Computed values

According to GGA-PBEsol, the band of the Si-O stretch of O bonded to Hf and Si (mixed with the Hf-O stretch of O bonded to Hf and Si; one mode per cell) at the reacting site before the step Hf-O-H* + TiCl4 → Hf-O-TiCl3* + HCl (earlier: HfCl4 binds at O-H and loses Cl as HCl, then H2O replaces the grafted group's Cl with OH, releasing HCl (three times)) on α-cristobalite SiO2(101) with 4.9 single silanols per nm² (1.6 nm² cell) (remark: not checked against measurements; rough, from few k-points) has an in-plane IR intensity per cell (x + y) of 33 km/mol.
According to rev-vdW-DF2, the band of the Si-C stretch of CH2 bonded to C and Si (one mode per cell) at the reacting site after the step Si-H* + Si(nPr)Cl3 → Si-Si(nPr)Cl2* + HCl on Si(100)-(2×1), with one H on each dimer atom (1.2 nm² cell) (remark: not checked against measurements; the product may have lower forms) has an infrared band strength per cell for out-of-plane polarisation of 6.8 km/mol.